Computed values

monoclinic hafnium dioxide [P2_1/c], H(i)-Sc(Hf), charge +1, spin 1/2, about C1 symmetry, nucleus: Sc with 7 O at 2.10 to 2.27 Å and 1 H at 2.27 Å, part of the defect, 2.27 Å from the atom with the most spin by DD-PBE0 on HSE06 geometries (remark: not checked against measurements) => quadrupole coupling eQVzz/h of ⁴⁵Sc 10.5 MHz
m-zirconium oxide, Sc(Zr)-Sc(Zr), charge -1, spin 1/2, about C1 symmetry, nucleus: Sc with 7 O at 2.06 to 2.27 Å, part of the defect, 2.15 Å from the atom with the most spin by hybrid DFT (HSE06) (remark: not checked against measurements; this charge is never the stable one) => quadrupole coupling eQVzz/h of ⁴⁵Sc -4.23 MHz, field-gradient asymmetry η 0.41
hexagonal gallium(III) nitride, Sc(Ga)-Fe(Ga), charge +1, spin 2, about C1 symmetry, nucleus: Sc with 4 N at 2.04 to 2.13 Å, part of the defect, 3.2 Å from the atom with the most spin by r2SCAN on HSE06 geometries (remark: not checked against measurements) => quadrupole coupling eQVzz/h of ⁴⁵Sc -7.15 MHz